Compound; Symmetry; Functional; Bulk modulus [GPa]
Zr26Pd21Cu5Sn26; R3; r2SCAN; 126